Q: What does transition-state theory on HSE06-D3(BJ)//r²SCAN+rVV10 (no better than guessing on published processes) give for the initial uptake of tetrakis(dimethylamido)hafnium after the inhibitor butanethiol (100 Pa; a layer with a one-molecule gap in each cell wherever it stays) on wurtzite CoO(0001) with 5.7 bridging OH per nm² (a model of cobalt's native oxide) versus amorphous HfO2 with 6.7 OH per nm² (precursor at 10 Pa) (remark: r2SCAN+rVV10 missed its lab check on sticking probabilities; first steps on ideal surfaces, not a film's selectivity; one patch of a glass that a learned potential made; this approach missed its lab check on selectivity; uptake on HfO2 is rough; uptake on oxidised Co may be too low)?
A: The log10 of the uptake rate on oxidised Co over that on HfO2 at 150 °C is -48.2 and the log10 of the uptake rate on oxidised Co over that on HfO2 at 250 °C is -40.6.